Calculated properties

Calculations on the (210) B20 RhSn surface with r2SCAN meta-GGA yield a workfunction of 4.55 eV.
Calculations on the (100) BaTaO3 surface [Pm-3m] (differently terminated) with r2SCAN meta-GGA yield a workfunction of 1.91 eV.
With r2SCAN meta-GGA, we obtain for the (133) Mo2B surface [Fddd] a workfunction of 4.24 eV.
Calculations on the (001) AlSi2 surface [I41/amd] with r2SCAN meta-GGA yield a workfunction of 4.89 eV.
Calculations on the (11-20) Li4Ga2Al surface [R-3m] with r2SCAN meta-GGA yield a workfunction of 3.76 eV.
Calculations on the (112) LaSnS surface [P4/nmm] with r2SCAN+rVV10 yield a workfunction of 3.13 eV.
With r2SCAN meta-GGA, we obtain for the (112) PtCu3Be4 surface [I4/mmm] a workfunction of 4.65 eV.
With r2SCAN meta-GGA, we obtain for the (112) ScAu3 surface [I4/mmm] a workfunction of 4.42 eV.
Calculations on the (110) surface of ScZrN2 [P4/nmm] with r2SCAN meta-GGA yield a workfunction of 2.08 eV.
Calculations on the (212) WRe surface [P4/nmm] with DFT (PBEsol) yield a workfunction of 4.63 eV.
Calculations on the (221) YB4 surface [P4/mbm] (differently terminated) with r2SCAN meta-GGA yield a workfunction of 3.67 eV. In the lab, YB4 (phase not stated) shows a work function of 3.45 eV (1890 K, effective work function, approximate, thermionic emission).
With r2SCAN meta-GGA, we obtain for the (01-12) Ca2MgPd3 surface [R-3m] a workfunction of 3.14 eV.
With r2SCAN meta-GGA, we obtain for the (111) face-centered cubic Ir surface a workfunction of 5.53 eV. In experiments on the (111) surface of Ir (Fm-3m), the work function is 5.76 eV (fcc, single crystal, (111) face, field emission retarding potential).
With r2SCAN+rVV10, we obtain for the (101) AgCl2 surface [I41/amd] a workfunction of 7.00 eV.
With r2SCAN meta-GGA, we obtain for the (11-20) SrAgAl4Si2 surface [R-3m] a workfunction of 3.80 eV.
Calculations on the (113) TiTaPt4Zn2 surface [P4/mmm] with r2SCAN meta-GGA yield a workfunction of 4.54 eV.
With r2SCAN meta-GGA, we obtain for the (001) Ba5YO6 surface [C2/m] a workfunction of 2.69 eV.
With r2SCAN meta-GGA, we obtain for the (11-22) surface of Ti3N [P6322] a workfunction of 3.27 eV.
Calculations on the (112) surface of Ca2Pd2Zn [Immm] with r2SCAN meta-GGA yield a workfunction of 3.19 eV.
Calculations on the (210) WMo2Tc surface [Fm-3m] with r2SCAN meta-GGA yield a workfunction of 4.04 eV.
Calculations on the (331) HfPt2 surface [Fm-3m] with r2SCAN meta-GGA yield a workfunction of 4.70 eV.
Calculations on the (201) surface of MnAg3 [Cmmm] with r2SCAN meta-GGA yield a workfunction of 4.37 eV.
With r2SCAN meta-GGA, we obtain for the (105) Fe4N surface [I4/mmm] a workfunction of 4.05 eV.
With r2SCAN+rVV10, we obtain for the (11-20) Ba3N surface [P63/mcm] a workfunction of 2.47 eV.